Calculated properties

| Formula | Space group | System | Functional | Remark | Formation energy E_f [eV] |
|---|---|---|---|---|---|
| monoclinic Ga6Al2P3As5 | Pm, No. 6 | neutral antisite As on the Al sublattice (site 2 of 2), supercell size: 32 atoms, reference: pure elements | LDA | doubtful: it includes the strain energy of another functional's geometry | 2.44 |
| triclinic AsNbO4 | P-1, No. 2 | neutral antisite Nb on the As sublattice, supercell size: 36 atoms, reference: pure elements | r2SCAN+D3(BJ) | - | -1.11 |
| cubic V4AlSe8 (vanadium aluminum selenide) | F-43m, No. 216 | neutral Al self-interstitial, supercell size: 26 atoms, reference: pure elements | PBEsol | - | 0.98 |
| tetragonal intermetallic Au4Al3 | I4/mmm, No. 139 | neutral interstitial H, supercell size: 35 atoms, reference: pure elements | PET-MAD-S 1.6 (machine-learned potential) | - | 0.89 |
| tetragonal CaLa2CSn | P4/mmm, No. 123 | neutral La self-interstitial, supercell size: 30 atoms, reference: pure elements | HSE06 | doubtful: it includes the strain energy of another functional's geometry | 4.06 |
| tetragonal intermetallic RuRhPt6 | P4/mmm, No. 123 | neutral vacancy on the Rh sublattice, supercell size: 32 atoms, reference: pure elements | PBEsol | - | 0.92 |
| orthorhombic Ga5NAs4 | Imm2, No. 44 | neutral vacancy on the Ga sublattice (next to 2 N), supercell size: 30 atoms, reference: pure elements | HSE06 | doubtful: it includes the strain energy of another functional's geometry | 2.83 |
| TiMo2NbS8 | Imm2 | neutral O interstitial, 24-atom cell, from the pure elements | r2SCAN+D3(BJ) | - | -0.58 |
| monoclinic Ga3B3NAs5 | P2, No. 3 | neutral N self-interstitial, supercell size: 24 atoms, reference: pure elements | HSE06 | doubtful | 0.83 |
| Y6ScAlN8 | P2/m | neutral Sc-on-Y antisite (site 4 of 4), 32-atom cell, from the pure elements | PET-OMAD-S+D3(BJ) (machine-learned potential) | - | -0.16 |
| Y2Pt4NiAl3 | P-4m2 | neutral Pt vacancy (site 3 of 3), 30-atom cell, from the pure elements | HSE06 | doubtful: it includes the strain energy of another functional's geometry | 2.52 |
| TaRu2RhAl2 | P4mm | neutral Rh vacancy (site 1 of 2), 48-atom cell, from the pure elements | WC | doubtful: it includes the strain energy of another functional's geometry | 2.88 |
| ZrSn3S7Se | P1 | neutral S vacancy (site 1 of 7), 24-atom cell, from the pure elements | SCAN+rVV10 | doubtful: it includes the strain energy of another functional's geometry | 1.74 |
| rhombohedral ordered MoSe1.5Te0.5 | R3m, No. 160 | neutral vacancy on the Se sublattice (site 1 of 3), supercell size: 24 atoms, reference: pure elements | r2SCAN+rVV10 | - | 3.27 |
| monoclinic BaH2O7Br2 | C2/c, No. 15 | neutral O self-interstitial, supercell size: 24 atoms, reference: pure elements | PBEsol | - | 0.92 |
| monoclinic intermetallic Sr2Au2Al | C2/m, No. 12 | neutral vacancy on the Sr sublattice (8-fold site), supercell size: 30 atoms, reference: pure elements | SevenNet-0 (machine-learned potential) | - | 1.45 |